Computed values

| Crystal | Symmetry | Case | Method | Remark | Result |
|---|---|---|---|---|---|
| Hf2SSe2Te | P3m1 | - | LDA | doubtful | density of states within about 0.4 eV of the Fermi level 0.164 states/eV per atom |
| Ruddlesden-Popper SnBa2O4(001) | I4/mmm | slab thickness = 13.3 Å | vdW-DF-cx | - | ionization energy 3.5 eV |
| hafnium zirconium titanium nitride HfZrTiN3 | Imm2 | (010) facet, slab thickness = 9.0 Å | PBE | - | work function 2.3 eV |
| cotunnite-type CaH2 | Pnma | (010) surface, 3.5 Å film | r2SCAN | - | ionization energy 5.7 eV |
| intermetallic TiCo2Al2 | I4mm | - | MACE-MPA-0 (machine-learned potential) | - | volume 13 Å³ per atom |
| MnP-type PtSi(010) | - | slab thickness = 9.0 Å | optB88-vdW | doubtful: it includes the strain energy of another functional's geometry | surface energy 1.6 J/m² |
| SnSi2Ge3 | P3m1 | Sn-site Bi (Bi_Sn), substituted fraction x = 1/4 | PBE | - | density of states within about 0.4 eV of the Fermi level 0.163 states/eV per atom |
| SnSTe | P3m1 | - | PBE+D3 | - | density of states within about 0.4 eV of the Fermi level 0.377 states/eV per atom |
| niobium tungsten carbide NbWC | P3m1 | (11-20) facet, slab thickness = 6.2 Å | PBEsol | - | work function 4.0 eV |
| TiSiC2(11-20) | P3m1 | slab thickness = 4.9 Å | PBEsol | - | calculated smallest direct gap 0.537 eV |
| intermetallic CuAu(010) | C2/m | slab thickness = 13.7 Å | EAM (force field) | - | surface energy 1.5 J/m² |
| PdPb4 | Ccce | - | PBE | - | volume 29 Å³ per atom |
| intermetallic Cr3MnGaAl | P4mm | - | PET-OMat-S (machine-learned potential) | - | elastic constant C44 102.7 GPa; Poisson's ratio (Hill average) 0.235; longitudinal speed of sound in a polycrystal 6.413 km/s; transverse speed of sound in a polycrystal 3.772 km/s; elastic Debye temperature 538.4 K |
| tantalum sulfide TaS2 | R-3m | S-site Cl (Cl_S) (site 2 of 2), substituted fraction x = 1/16 | LDA | doubtful: it includes the strain energy of another functional's geometry | substitution energy -0.2 eV |
| SnGe3SSe3 | R3m | 2D slab, 2-layer | LDA | doubtful | work function 5.6 eV |
| Ge3SiC | Cm | - | LDA | - | formation energy 0.3 eV per atom |
| ordered AlP0.75As0.25(11-20) | R3m | slab thickness = 9.8 Å | HSE06 | - | calculated smallest direct gap 1.833 eV |
| scandium gallium aluminum phosphide ScGaAl2P4 | Pm | - | GFN1-xTB (tight binding) | - | volume 21 Å³ per atom |
| tetrataenite (FeNi) | - | (110) facet, slab thickness = 3.5 Å | PBEsol | - | mean distance to the nearest neighbour 2.392 Å; distance between the film's outermost nuclei 1.688 Å; shortest distance between two atoms 2.369 Å |
| indium gallium aluminum arsenide In2GaAl2As5 | R3m | (11-20) facet, slab thickness = 4.1 Å | PBEsol | - | electron affinity 3.7 eV |
| ordered Ga0.5Al0.5P | P-4m2 | neutral P monovacancy (V_P), 32-atom supercell, referenced to the pure elements | PBEsol | - | formation energy 3.8 eV |
| GeS | R3m | 2D slab, 1-layer slab | rev-vdW-DF2 | - | cleavage energy 0.4 J/m² |
| intermetallic TiW4 | C2/m | - | PBEsol | - | lattice constant a 12.92 Å; lattice constant b 4.443 Å; lattice constant c 2.745 Å; density 16.68 g/cm³; mean distance to the nearest neighbour 2.705 Å; β of the conventional cell 98.20 ° |
| L12 Au3Pt | - | - | PBE | - | volume 17 Å³ per atom |